Relaxed structures from a DFT study of La on Hf's site near the interface of amorphous HfO2 on amorphous SiO2

They can include metastable forms and reference structures, such as a clean host or a free molecule. Learned potentials proposed many of the starting structures, and made any amorphous part.

A periodic cell (Hf39LaO150Si35, net moment 1 μB), relaxed in r2SCAN:
225
Lattice="11 0 0 0 11 0 0 0 24.3671" pbc="T T T"
O 3.214 2.357 0.005
O 6.943 3.607 0.069
O 5.384 9.901 0.053
Si 7.974 2.349 0.201
Hf 8.071 7.283 0.171
O 0.772 8.651 0.393
O 1.057 3.306 0.562
Hf 4.37 7.676 0.86
O 7.073 1.186 0.963
O 1.572 0.377 1.116
O 9.26 2.815 1.104
Hf 10.547 4.633 1.164
Hf 10.877 10.285 1.168
O 6.344 7.937 1.289
O 9.071 8.688 1.403
O 8.706 5.783 1.503
Hf 7.302 10.002 1.502
O 4.015 0.887 1.873
O 9.201 0.144 2.018
Hf 2.294 2.096 1.995
O 3.243 9.053 2.007
O 0.636 5.896 2.277
O 3.546 6.619 2.422
O 4.209 3.381 2.61
Hf 5.656 1.923 2.728
O 0.267 1.708 2.928
O 0.309 9.143 2.89
O 5.825 10.727 2.906
O 7.386 3.031 3.002
Hf 9.194 1.912 3.104
Hf 1.794 7.666 3.138
O 9.834 4.136 3.267
Hf 7.939 5.008 3.283
O 7.626 9.169 3.34
O 1.464 3.426 3.392
Hf 9.46 8.348 3.421
Hf 3.699 10.421 3.412
Hf 4.101 5.118 3.695
O 6.051 5.564 3.712
O 2.531 0.985 3.884
O 8.149 0.626 4.343
Hf 0.386 5.08 4.327
O 8.457 6.711 4.345
O 0.005 7.167 4.426
O 2.26 5.935 4.525
O 2.71 8.722 4.563
O 5.409 1.65 4.658
Hf 6.645 10.116 4.84
Hf 1.153 1.984 5.007
O 10.006 2.293 5.167
O 4.648 10.165 5.165
O 3.913 3.875 5.341
O 9.371 9.153 5.315
O 7.699 4.463 5.481
O 6.163 8.186 5.455
O 0.307 0.172 5.649
O 4.5 6.291 5.61
O 1.294 3.906 5.783
Hf 6.565 6.246 5.769
O 10.213 5.329 6.036
Hf 9.209 0.343 6.052
Hf 4.12 8.38 6.134
Hf 9.858 7.331 6.208
Hf 4.478 2.195 6.344
O 2.451 1.647 6.615
Hf 9.147 3.609 6.588
Hf 2.78 5.158 6.584
O 7.308 10.653 6.68
O 8.09 6.848 7.09
O 8.391 1.837 7.152
O 0.474 8.053 7.161
Hf 0.846 10.089 7.199
O 2.79 9.726 7.365
O 4.91 0.548 7.534
O 3.15 7.029 7.451
O 5.935 2.884 7.596
O 9.824 10.337 7.751
O 3.436 3.696 7.944
O 5.096 8.745 7.905
O 0.021 3.064 7.973
O 1.271 5.509 8.037
O 5.872 5.782 8.043
Hf 6.792 0.973 8.227
Hf 1.842 2.248 8.503
O 8.825 4.263 8.479
O 0.905 0.466 8.669
Hf 1.681 7.42 8.803
Hf 4.04 10.334 8.949
Hf 7.818 6.046 8.96
Hf 5.133 4.005 9.233
Hf 10.838 4.636 9.236
O 9.808 6.494 9.296
Hf 4.922 7.372 9.345
O 3.341 1.272 9.488
O 0.433 8.95 9.617
O 6.119 10.446 9.601
O 8.447 1.118 9.653
O 3.201 8.479 9.676
Hf 10.117 10.79 9.725
O 6.952 7.596 9.835
O 3.827 5.778 9.912
O 5.977 2.201 10.048
O 6.89 4.628 10.184
O 1.394 3.532 10.266
O 1.092 6.275 10.512
Hf 7.979 2.901 10.588
O 9.069 9.275 10.668
O 9.843 3.699 10.892
Hf 10.421 7.682 10.922
O 3.998 3.633 10.995
Hf 7.067 9.363 11.013
O 10.857 0.91 11.123
O 5.137 8.328 11.303
O 3.891 10.576 11.254
Hf 4.186 1.663 11.376
Hf 2.605 5.064 11.433
Hf 0.277 2.62 11.893
O 8.987 6.66 11.951
Si 4.181 9.302 12.204
O 7.337 10.895 12.2
O 2.372 1.886 12.334
O 7.836 2.439 12.456
O 0.365 7.937 12.601
O 5.403 1.575 12.898
O 1.046 4.354 12.969
O 3.503 5.913 12.971
O 7.273 8.236 13.027
O 2.933 8.69 13.026
Si 6.964 1.2 13.064
Si 8.409 7.086 13.374
O 5.204 9.755 13.415
Si 1.854 1.436 13.839
O 0.324 1.911 13.775
O 1.998 10.867 14.014
Si 0.072 7.637 14.15
O 9.652 4.17 14.241
O 7.726 5.895 14.223
Si 6.149 8.691 14.173
Si 4.323 6.048 14.348
Si 0.25 4.58 14.415
O 5.351 7.321 14.414
O 9.471 7.834 14.353
Si 2.326 9.356 14.389
O 7.326 0.956 14.62
O 5.079 4.624 14.586
O 0.437 6.16 14.65
O 2.792 2.196 14.892
O 0.996 8.664 14.975
Si 8.427 4.761 15.155
O 6.993 9.419 15.35
O 3.418 9.316 15.581
O 3.435 6.284 15.703
O 7.228 3.827 15.762
O 0.701 3.893 15.808
Si 7.592 10.899 15.789
Si 5.605 3.933 15.962
O 9.155 10.998 16.226
O 4.935 2.484 16.285
Si 3.382 2.031 16.385
O 9.213 5.394 16.419
O 3.076 0.539 16.9
O 0.271 1.468 16.892
O 6.811 0.31 17.143
Si 0.873 2.983 17.127
Si 3.343 9.967 17.057
O 5.059 4.863 17.196
Si 4.165 6.229 17.157
O 2.478 2.946 17.378
O 5.25 7.412 17.384
Si 9.935 0.723 17.455
O 4.733 9.878 17.795
Si 8.93 5.777 17.954
O 7.562 6.569 18.009
O 2.329 9.11 17.981
O 9.104 1.895 18.246
O 3.061 6.501 18.309
Si 6.145 10.383 18.266
O 0.138 3.53 18.476
O 10.122 6.702 18.507
Si 6.411 7.525 18.507
O 6.998 9.036 18.556
O 10.207 10.59 18.582
O 8.713 4.443 18.834
Si 2.585 7.892 19.034
Si 9.665 3.176 19.084
O 5.924 0.208 19.622
O 1.218 7.584 19.774
Si 10.66 7.275 19.913
O 5.895 7.051 19.971
Si 9.837 10.265 20.125
O 3.67 8.382 20.156
O 9.946 8.672 20.34
O 8.34 10.703 20.564
O 9.63 2.899 20.695
Si 6.954 0.478 20.816
O 7.156 2.063 20.88
O 10.852 0.148 21.04
Si 4.754 7.531 21.021
O 10.403 6.149 21.054
O 3.947 6.289 21.649
Si 8.326 2.857 21.663
O 7.743 4.312 22.026
O 5.515 8.45 22.144
O 6.237 10.97 22.192
Si 0.444 0.288 22.528
Si 10.64 6.472 22.635
O 1.079 7.272 22.6
O 1.571 10.051 22.635
O 1.319 1.705 22.7
O 5.124 4.225 22.669
O 2.47 4.263 22.726
Si 3.831 5.204 22.858
Si 6.23 9.59 23.046
O 8.553 2.051 23.067
Si 6.616 4.598 23.171
O 9.455 7.396 23.163
Si 1.615 8.546 23.411
Si 1.948 2.981 23.576
O 10.664 5.202 23.646
O 6.755 6.124 23.599
O 10.417 0.028 23.709
O 3.197 8.521 23.728
O 7.638 9.266 23.748
La 3.447 0.061 24.019
O 3.941 5.971 24.261

A periodic cell (Hf39LaO150Si35, net moment 1 μB), relaxed in r2SCAN:
225
Lattice="11 0 0 0 11 0 0 0 24.3671" pbc="T T T"
O 3.244 2.461 0.006
O 6.925 3.6 0.044
O 5.351 9.901 0.059
Si 7.945 2.329 0.175
Hf 8.01 7.248 0.173
O 0.721 8.848 0.478
O 1.063 3.322 0.622
O 7.014 1.185 0.923
Hf 4.307 7.695 0.871
O 1.726 0.468 1.044
O 9.249 2.768 1.071
Hf 10.501 4.62 1.138
O 6.273 7.905 1.28
O 8.976 8.573 1.436
Hf 10.98 10.536 1.359
O 8.658 5.707 1.471
Hf 7.292 9.969 1.491
O 4.059 0.908 1.845
O 9.066 0.071 1.975
Hf 2.361 2.157 2.013
O 3.197 9.036 2.077
O 0.607 5.862 2.272
O 3.484 6.605 2.446
O 4.236 3.38 2.591
Hf 5.686 1.917 2.701
O 0.181 1.355 2.899
O 0.273 9.179 2.949
O 5.837 10.728 2.909
O 7.394 3.002 2.984
Hf 9.233 1.83 3.068
O 9.842 4.075 3.232
Hf 1.777 7.709 3.2
Hf 7.925 4.949 3.262
Hf 9.427 8.332 3.399
O 7.583 9.132 3.354
Hf 3.749 10.432 3.378
O 1.575 3.445 3.514
Hf 4.066 5.1 3.685
O 6.032 5.525 3.7
O 2.551 0.956 3.84
Hf 0.395 5.05 4.246
O 8.436 6.673 4.328
O 8.165 0.587 4.351
O 10.984 7.15 4.394
O 5.406 1.648 4.646
O 2.239 5.938 4.607
O 2.697 8.718 4.627
Hf 6.657 10.111 4.84
Hf 1.114 1.851 4.917
O 10.022 2.253 5.15
O 4.656 10.16 5.159
O 9.335 9.109 5.338
O 3.899 3.883 5.357
O 7.698 4.429 5.457
O 6.176 8.185 5.481
O 0.306 0.085 5.648
O 4.509 6.304 5.6
Hf 6.586 6.241 5.72
O 1.304 3.835 5.782
O 10.257 5.272 5.979
Hf 9.214 0.3 6.058
Hf 4.147 8.393 6.143
Hf 9.883 7.299 6.178
Hf 4.479 2.177 6.323
Hf 9.148 3.584 6.546
O 2.447 1.615 6.565
Hf 2.847 5.211 6.595
O 7.311 10.643 6.692
O 8.118 6.789 7.058
O 0.496 8.025 7.146
O 8.422 1.815 7.155
Hf 0.845 10.058 7.229
O 2.79 9.7 7.408
O 4.912 0.544 7.536
O 3.246 7.021 7.518
O 5.945 2.87 7.584
O 0.101 3.12 7.83
O 9.826 10.304 7.766
O 3.447 3.687 7.936
O 5.121 8.765 7.919
O 1.296 5.53 7.982
O 5.88 5.764 8.041
Hf 6.802 0.966 8.218
O 8.874 4.251 8.443
Hf 1.881 2.229 8.461
O 0.878 0.492 8.665
Hf 1.711 7.427 8.805
Hf 7.831 6.024 8.935
Hf 4.066 10.323 8.965
Hf 5.149 3.991 9.222
Hf 10.867 4.642 9.194
O 9.824 6.48 9.281
Hf 4.939 7.358 9.328
O 3.35 1.264 9.484
O 0.454 8.942 9.602
O 6.146 10.449 9.606
O 8.463 1.112 9.651
O 3.223 8.471 9.704
Hf 10.116 10.787 9.734
O 6.977 7.583 9.809
O 3.849 5.764 9.919
O 5.989 2.192 10.048
O 1.401 3.513 10.217
O 6.92 4.606 10.163
O 1.105 6.249 10.47
Hf 7.996 2.885 10.592
O 9.089 9.259 10.671
O 9.869 3.683 10.846
Hf 10.427 7.664 10.904
O 4.012 3.622 10.99
Hf 7.083 9.348 11.008
O 10.858 0.886 11.147
O 3.92 10.572 11.249
O 5.167 8.319 11.294
Hf 4.214 1.656 11.374
Hf 2.625 5.051 11.425
Hf 0.3 2.612 11.865
O 8.991 6.649 11.935
Si 4.205 9.29 12.192
O 7.361 10.88 12.198
O 2.388 1.888 12.318
O 7.862 2.424 12.459
O 0.397 7.875 12.574
O 5.431 1.564 12.898
O 1.047 4.352 12.949
O 3.518 5.903 12.963
O 7.287 8.23 13.027
O 2.945 8.688 13
Si 6.992 1.183 13.069
Si 8.421 7.076 13.363
O 5.221 9.745 13.408
Si 1.866 1.44 13.825
O 0.339 1.924 13.758
O 2 10.867 13.986
Si 0.096 7.61 14.128
O 9.656 4.171 14.248
O 7.737 5.894 14.221
Si 6.165 8.684 14.174
Si 4.333 6.042 14.344
O 9.497 7.822 14.326
Si 0.259 4.563 14.407
O 5.361 7.316 14.413
Si 2.333 9.357 14.359
O 7.36 0.939 14.626
O 5.092 4.621 14.586
O 0.459 6.142 14.653
O 2.807 2.196 14.877
O 1.006 8.659 14.939
Si 8.44 4.772 15.167
O 7.006 9.411 15.354
O 3.422 9.318 15.55
O 3.436 6.279 15.692
O 7.239 3.842 15.779
O 0.708 3.874 15.801
Si 7.612 10.886 15.804
Si 5.613 3.934 15.967
O 4.944 2.481 16.28
O 9.172 10.97 16.262
Si 3.389 2.031 16.375
O 9.231 5.422 16.422
O 3.071 0.539 16.879
O 0.277 1.46 16.907
Si 3.346 9.967 17.027
Si 0.878 2.976 17.129
O 6.831 0.307 17.155
O 5.048 4.858 17.197
Si 4.151 6.222 17.155
O 2.485 2.944 17.371
O 5.229 7.406 17.396
Si 9.938 0.728 17.483
O 4.745 9.88 17.739
O 2.334 9.108 17.949
Si 8.933 5.808 17.956
O 7.544 6.566 17.986
O 9.092 1.924 18.219
O 3.034 6.494 18.295
Si 6.14 10.376 18.263
O 0.141 3.532 18.475
O 10.096 6.756 18.532
Si 6.398 7.516 18.509
O 6.986 9.027 18.561
O 10.214 10.646 18.658
O 8.726 4.472 18.831
Si 2.583 7.898 19.013
Si 9.659 3.192 19.073
O 5.88 0.183 19.623
O 1.222 7.62 19.772
Si 10.665 7.315 19.934
O 5.896 7.039 19.978
O 3.686 8.389 20.116
Si 9.814 10.3 20.192
O 9.964 8.709 20.389
O 8.286 10.683 20.575
O 9.594 2.903 20.678
Si 6.906 0.468 20.819
O 7.114 2.053 20.854
Si 4.743 7.534 21.009
O 10.446 6.181 21.072
O 10.753 0.206 21.16
Si 8.283 2.853 21.636
O 3.915 6.308 21.638
O 7.687 4.303 21.995
O 5.478 8.458 22.141
O 6.185 10.973 22.203
Si 0.406 0.377 22.624
O 1.309 1.786 22.721
O 5.067 4.225 22.666
O 2.415 4.327 22.738
Si 10.631 6.509 22.659
O 1.018 7.385 22.699
O 1.54 10.148 22.677
Si 3.795 5.234 22.856
O 8.512 2.04 23.033
Si 6.197 9.583 23.056
Si 6.57 4.587 23.151
O 9.385 7.357 23.161
Si 1.552 8.671 23.503
Si 1.938 3.044 23.608
O 10.684 5.212 23.639
O 6.691 6.111 23.573
O 7.604 9.246 23.746
O 3.142 8.605 23.784
La 3.507 0.182 23.912
O 10.442 0.18 23.866
O 3.9 6.007 24.255

A periodic cell (Hf39LaO150Si35, charge -1), relaxed in r2SCAN:
225
Lattice="11 0 0 0 11 0 0 0 24.3671" pbc="T T T"
O 6.934 3.609 0.037
O 5.357 9.883 0.058
Si 7.949 2.335 0.184
Hf 8.028 7.242 0.186
O 0.73 8.854 0.472
O 1.061 3.314 0.562
O 7.007 1.192 0.917
Hf 4.319 7.695 0.869
O 1.731 0.467 1.027
O 9.254 2.77 1.073
Hf 10.546 4.623 1.167
O 6.288 7.894 1.275
O 8.983 8.574 1.437
Hf 10.981 10.546 1.365
O 8.678 5.712 1.476
Hf 7.3 9.969 1.499
O 4.071 0.907 1.83
O 9.059 0.077 1.954
Hf 2.363 2.172 1.985
O 3.207 9.038 2.063
O 0.637 5.893 2.258
O 3.508 6.606 2.43
O 4.263 3.379 2.577
Hf 5.694 1.91 2.702
O 0.174 1.334 2.874
O 0.276 9.174 2.938
O 5.833 10.714 2.899
O 7.397 3.007 2.976
Hf 9.248 1.836 3.064
O 9.855 4.092 3.231
Hf 1.773 7.686 3.177
Hf 7.943 4.948 3.267
O 1.55 3.461 3.364
Hf 9.44 8.327 3.405
O 7.595 9.138 3.36
Hf 3.731 10.442 3.376
Hf 4.08 5.096 3.679
O 6.046 5.528 3.682
O 2.572 1.003 3.834
O 8.17 0.59 4.336
Hf 0.443 5.016 4.283
O 8.425 6.683 4.339
O 10.982 7.131 4.391
O 2.258 5.954 4.571
O 2.676 8.722 4.61
O 5.433 1.616 4.651
Hf 6.644 10.117 4.837
Hf 1.153 1.967 4.907
O 10.023 2.278 5.134
O 4.641 10.145 5.145
O 3.936 3.865 5.339
O 9.372 9.121 5.326
O 7.701 4.425 5.459
O 6.168 8.186 5.464
O 0.322 0.155 5.627
O 4.518 6.284 5.588
Hf 6.584 6.245 5.7
O 1.305 3.854 5.787
Hf 9.231 0.318 6.031
O 10.234 5.286 5.997
Hf 4.124 8.36 6.12
Hf 9.87 7.288 6.176
Hf 4.485 2.168 6.315
Hf 9.161 3.59 6.55
O 2.457 1.616 6.563
Hf 2.778 5.135 6.563
O 7.324 10.633 6.681
O 8.412 1.814 7.133
O 8.098 6.796 7.066
O 0.48 8.021 7.15
Hf 0.86 10.058 7.152
O 2.8 9.695 7.367
O 4.918 0.526 7.523
O 3.175 6.998 7.458
O 5.942 2.856 7.587
O 9.849 10.312 7.736
O 3.438 3.668 7.937
O 5.102 8.73 7.902
O 0.028 3.027 7.987
O 1.271 5.49 8.028
O 5.858 5.753 8.062
Hf 6.809 0.95 8.203
Hf 1.853 2.217 8.441
O 8.839 4.238 8.453
O 0.932 0.423 8.64
Hf 1.691 7.399 8.792
Hf 7.815 6.008 8.932
Hf 4.043 10.315 8.935
Hf 5.137 3.981 9.211
Hf 10.846 4.608 9.222
O 9.799 6.46 9.308
Hf 4.927 7.348 9.326
O 3.344 1.256 9.477
O 8.458 1.084 9.639
O 0.436 8.917 9.623
O 6.131 10.425 9.59
O 3.208 8.46 9.678
Hf 10.146 10.752 9.7
O 6.961 7.565 9.824
O 3.819 5.762 9.912
O 5.982 2.173 10.044
O 6.906 4.589 10.171
O 1.408 3.517 10.259
O 1.095 6.255 10.505
Hf 7.989 2.865 10.571
O 9.079 9.25 10.657
O 9.85 3.67 10.882
Hf 10.422 7.649 10.914
O 4.014 3.618 10.99
Hf 7.077 9.34 10.986
O 10.875 0.883 11.102
O 3.903 10.561 11.245
O 5.152 8.31 11.3
Hf 4.206 1.648 11.353
Hf 2.61 5.041 11.411
Hf 0.294 2.596 11.861
O 8.994 6.64 11.975
Si 4.191 9.286 12.189
O 7.335 10.859 12.201
O 2.389 1.872 12.323
O 7.846 2.405 12.443
O 0.371 7.912 12.597
O 5.411 1.552 12.896
O 1.03 4.335 12.963
O 3.498 5.89 12.97
O 7.276 8.225 13.036
O 2.936 8.677 13.008
Si 6.971 1.172 13.055
Si 8.414 7.082 13.389
O 5.197 9.74 13.416
Si 1.86 1.425 13.821
O 0.329 1.894 13.754
O 1.999 10.855 14.007
Si 0.078 7.618 14.143
Si 6.146 8.68 14.169
O 9.637 4.157 14.259
O 7.729 5.903 14.256
Si 4.318 6.036 14.341
Si 0.24 4.558 14.405
O 5.345 7.31 14.412
O 9.481 7.835 14.361
Si 2.33 9.343 14.369
O 7.345 0.937 14.617
O 5.083 4.618 14.593
O 0.429 6.139 14.65
O 2.79 2.188 14.884
O 1.008 8.643 14.964
Si 8.429 4.764 15.18
O 6.981 9.409 15.357
O 3.42 9.308 15.564
O 3.429 6.273 15.698
O 7.227 3.834 15.791
O 0.693 3.872 15.801
Si 7.586 10.886 15.796
Si 5.602 3.931 15.972
O 4.928 2.481 16.287
O 9.143 10.966 16.267
Si 3.374 2.027 16.376
O 9.229 5.397 16.438
O 3.071 0.534 16.889
O 0.257 1.454 16.903
Si 3.336 9.962 17.036
O 6.794 0.312 17.142
Si 0.861 2.97 17.124
O 5.043 4.856 17.205
Si 4.154 6.225 17.154
O 2.467 2.935 17.374
O 5.244 7.402 17.378
Si 9.919 0.723 17.481
O 4.725 9.867 17.772
Si 8.937 5.796 17.968
O 7.563 6.579 17.995
O 2.317 9.111 17.959
O 9.076 1.918 18.223
O 3.045 6.506 18.3
Si 6.127 10.38 18.263
O 0.126 3.525 18.472
O 10.116 6.728 18.538
Si 6.404 7.523 18.5
O 6.987 9.036 18.547
O 10.204 10.64 18.652
O 8.712 4.465 18.847
Si 2.583 7.903 19.023
Si 9.648 3.183 19.079
O 5.885 0.187 19.625
O 1.226 7.612 19.783
Si 10.67 7.3 19.943
O 5.894 7.048 19.965
O 3.685 8.4 20.121
Si 9.813 10.289 20.19
O 9.956 8.695 20.372
O 8.288 10.676 20.576
O 9.598 2.888 20.682
Si 6.91 0.464 20.826
O 7.121 2.049 20.855
Si 4.748 7.541 21.006
O 10.762 0.187 21.149
O 10.448 6.172 21.083
Si 8.288 2.847 21.644
O 3.922 6.309 21.623
O 7.699 4.302 21.988
O 5.494 8.459 22.13
O 6.189 10.97 22.205
Si 0.421 0.368 22.614
O 5.083 4.233 22.647
O 1.325 1.777 22.679
O 2.43 4.323 22.701
Si 10.63 6.513 22.672
O 1.019 7.388 22.693
O 1.553 10.14 22.663
Si 3.805 5.233 22.843
O 8.512 2.035 23.038
Si 6.583 4.595 23.146
Si 6.208 9.577 23.06
O 9.383 7.373 23.15
Si 1.561 8.67 23.501
Si 1.951 3.036 23.569
O 6.706 6.12 23.56
O 10.682 5.228 23.657
O 7.616 9.249 23.744
O 3.151 8.595 23.772
La 3.517 0.172 23.927
O 10.456 0.182 23.855
O 3.908 6.006 24.239
O 3.257 2.462 24.337

A periodic cell (Hf39LaO150Si35, charge -1), relaxed in HSE06:
225
Lattice="11 0 0 0 11 0 0 0 24.3671" pbc="T T T"
O 6.928 3.608 0.038
O 5.358 9.916 0.048
Si 7.946 2.342 0.188
Hf 8.018 7.245 0.183
O 0.716 8.883 0.459
O 1.066 3.323 0.554
O 7.013 1.204 0.932
Hf 4.308 7.694 0.868
O 1.744 0.481 1.036
O 9.251 2.781 1.071
Hf 10.548 4.633 1.162
O 6.273 7.91 1.262
O 8.956 8.568 1.443
Hf 10.99 10.568 1.364
O 8.683 5.717 1.479
Hf 7.294 9.971 1.499
O 4.075 0.919 1.835
O 9.063 0.075 1.949
Hf 2.378 2.189 1.984
O 3.206 9.038 2.069
O 0.642 5.89 2.26
O 3.508 6.609 2.431
O 4.263 3.389 2.586
Hf 5.693 1.917 2.709
O 0.164 1.327 2.88
O 0.274 9.173 2.923
O 5.829 10.725 2.901
O 7.398 3.014 2.979
Hf 9.245 1.836 3.059
O 9.859 4.096 3.224
Hf 1.774 7.693 3.183
Hf 7.952 4.947 3.27
O 1.541 3.457 3.361
Hf 9.437 8.346 3.405
O 7.592 9.156 3.364
Hf 3.726 10.45 3.375
Hf 4.091 5.111 3.689
O 6.057 5.541 3.681
O 2.57 1.014 3.829
O 8.173 0.597 4.335
Hf 0.451 5.02 4.271
O 8.42 6.702 4.339
O 10.98 7.138 4.38
O 2.264 5.958 4.573
O 2.679 8.729 4.607
O 5.427 1.62 4.655
Hf 6.638 10.136 4.836
Hf 1.15 1.97 4.903
O 10.02 2.284 5.132
O 4.636 10.147 5.138
O 3.942 3.879 5.346
O 9.383 9.126 5.328
O 7.712 4.442 5.45
O 6.166 8.207 5.472
O 0.32 0.17 5.639
O 4.531 6.296 5.585
Hf 6.6 6.272 5.679
O 1.307 3.86 5.778
Hf 9.228 0.333 6.036
O 10.24 5.293 5.977
Hf 4.123 8.369 6.125
Hf 9.873 7.291 6.165
Hf 4.482 2.177 6.321
Hf 9.168 3.603 6.544
O 2.457 1.629 6.566
Hf 2.776 5.137 6.564
O 7.327 10.655 6.676
O 8.414 1.832 7.134
O 8.105 6.795 7.065
O 0.474 8.03 7.148
Hf 0.853 10.066 7.158
O 2.791 9.689 7.376
O 4.917 0.535 7.526
O 3.179 6.997 7.457
O 5.937 2.859 7.595
O 9.852 10.33 7.739
O 3.441 3.672 7.939
O 5.095 8.735 7.906
O 0.044 3.039 7.997
O 1.271 5.504 8.027
O 5.858 5.759 8.092
Hf 6.808 0.96 8.206
Hf 1.859 2.222 8.446
O 8.863 4.267 8.436
O 0.935 0.43 8.644
Hf 1.694 7.411 8.784
Hf 7.819 6.011 8.934
Hf 4.046 10.317 8.936
Hf 5.143 3.987 9.22
Hf 10.853 4.62 9.23
O 9.799 6.465 9.33
Hf 4.931 7.352 9.331
O 3.345 1.258 9.488
O 8.455 1.088 9.638
O 0.437 8.923 9.62
O 6.132 10.43 9.586
O 3.213 8.461 9.678
Hf 10.152 10.763 9.704
O 6.96 7.571 9.824
O 3.835 5.763 9.927
O 5.985 2.18 10.05
O 6.925 4.58 10.166
O 1.412 3.532 10.272
O 1.104 6.266 10.499
Hf 7.991 2.857 10.586
O 9.085 9.26 10.656
O 9.852 3.664 10.876
Hf 10.427 7.659 10.919
O 4.015 3.619 10.994
Hf 7.08 9.344 10.981
O 10.871 0.897 11.103
O 5.157 8.324 11.302
O 3.911 10.566 11.25
Hf 4.207 1.652 11.361
Hf 2.619 5.052 11.415
Hf 0.301 2.604 11.868
O 9 6.654 11.978
Si 4.198 9.294 12.196
O 7.335 10.856 12.2
O 2.39 1.875 12.34
O 7.852 2.395 12.452
O 0.378 7.902 12.603
O 5.42 1.55 12.895
O 1.021 4.339 12.974
O 3.506 5.889 12.98
O 7.28 8.226 13.035
O 2.94 8.695 13.014
Si 6.975 1.164 13.058
Si 8.419 7.088 13.39
O 5.203 9.739 13.423
Si 1.851 1.426 13.832
O 0.329 1.908 13.76
O 1.963 10.855 14.004
Si 0.079 7.614 14.146
Si 6.155 8.68 14.168
O 9.635 4.157 14.281
O 7.739 5.906 14.252
Si 4.326 6.04 14.348
Si 0.235 4.557 14.417
O 5.353 7.312 14.414
O 9.485 7.841 14.359
Si 2.319 9.352 14.371
O 7.356 0.926 14.614
O 5.085 4.624 14.603
O 0.418 6.138 14.659
O 2.786 2.166 14.903
O 1.01 8.636 14.966
Si 8.426 4.773 15.188
O 6.996 9.405 15.35
O 3.403 9.339 15.569
O 3.445 6.282 15.705
O 7.223 3.846 15.796
O 0.693 3.877 15.813
Si 7.597 10.879 15.793
Si 5.6 3.936 15.979
O 4.922 2.49 16.294
O 9.149 10.97 16.273
Si 3.373 2.029 16.394
O 9.214 5.415 16.445
O 3.078 0.545 16.929
O 0.258 1.462 16.905
Si 3.334 9.972 17.047
O 6.797 0.302 17.132
Si 0.862 2.974 17.133
O 5.043 4.855 17.212
Si 4.163 6.227 17.161
O 2.465 2.942 17.382
O 5.258 7.393 17.394
Si 9.925 0.728 17.483
O 4.731 9.859 17.762
Si 8.941 5.799 17.98
O 7.57 6.579 18.035
O 2.324 9.115 17.97
O 9.084 1.919 18.227
O 3.053 6.512 18.299
Si 6.13 10.376 18.253
O 0.131 3.519 18.484
O 10.12 6.727 18.545
Si 6.41 7.526 18.518
O 6.988 9.038 18.548
O 10.22 10.649 18.652
O 8.724 4.461 18.845
Si 2.588 7.903 19.026
Si 9.652 3.18 19.084
O 5.894 0.192 19.608
O 1.232 7.604 19.777
Si 10.677 7.305 19.944
O 5.9 7.066 19.983
O 3.683 8.396 20.128
Si 9.826 10.296 20.185
O 9.973 8.705 20.363
O 8.299 10.679 20.56
O 9.59 2.89 20.686
Si 6.918 0.458 20.81
O 7.123 2.041 20.855
Si 4.745 7.543 21.016
O 10.451 6.187 21.088
O 10.768 0.19 21.151
Si 8.28 2.845 21.646
O 3.927 6.302 21.618
O 7.686 4.295 21.987
O 5.476 8.454 22.151
O 6.196 10.953 22.18
Si 0.432 0.382 22.61
O 1.338 1.786 22.67
O 5.079 4.231 22.652
O 2.435 4.324 22.699
Si 10.628 6.534 22.675
O 1.007 7.418 22.689
O 1.566 10.16 22.662
Si 3.806 5.234 22.84
O 8.502 2.042 23.043
Si 6.577 4.59 23.147
Si 6.203 9.581 23.057
O 9.372 7.375 23.15
Si 1.555 8.693 23.498
Si 1.957 3.039 23.566
O 6.705 6.109 23.567
O 10.694 5.256 23.664
O 7.606 9.246 23.745
O 3.139 8.609 23.787
La 3.508 0.179 23.939
O 10.475 0.209 23.853
O 3.901 6.013 24.23
O 3.258 2.463 24.335
